Calculated properties

formula; symmetry; case; theory; remark; substitution energy [eV]
Zr5Te4; I4/m, #87; Hf(Zr) defect (7-fold site), substituted fraction x = 1/15; optB88-vdW; doubtful: it includes the strain energy of another functional's geometry; 0.41
V5S8 (pentavanadium octasulfide); C2/m, #12; In(V) defect (site 3 of 3), substituted fraction x = 1/10; HSE06; doubtful: it includes the strain energy of another functional's geometry; 0.49
AlCo2Si2; P-3m1, #164; Sb(Al) defect, substituted fraction x = 1/6; LDA; doubtful: it includes the strain energy of another functional's geometry; 2.77
VBa2S4; P21/m, #11; Cr(V) defect, substituted fraction x = 1/4; SevenNet-0 (machine-learned potential); -; 0.79
HfTi3C2N2; P4mm; Mo substituting for Ti (site 1 of 3), 1 in 12; rev-vdW-DF2; doubtful: it includes the strain energy of another functional's geometry; 2.88
In2Au4ScLa; R-3m, #166; Cd(Au) defect (14-fold site), substituted fraction x = 1/16; PBEsol; -; 0.57
Sn2MnHf6; P-62m, #189; Bi(Sn) defect, substituted fraction x = 1/6; PET-OMAD-S (machine-learned potential); -; 0.50
pilsenite (Bi4Te3); R-3m; Pb substituting for Bi (6-fold site), 1 in 16; PBEsol; -; -0.18
Zn5Cd2S7; R3m, #160; P(S) defect (site 5 of 7), substituted fraction x = 1/21; r2SCAN; -; 2.70
Ga5Rh3; P-1, #2; Pb(Ga) defect (site 3 of 5), substituted fraction x = 1/20; r2SCAN+SOC; doubtful: it includes the strain energy of another functional's geometry; 2.07
α-iron disilicide; -; Be(Fe) defect, substituted fraction x = 1/8; r2SCAN+rVV10; -; 1.91
CaCu3O4; Cmmm; Y substituting for Ca, 1 in 4; BEEF-vdW; doubtful: it includes the strain energy of another functional's geometry; -1.86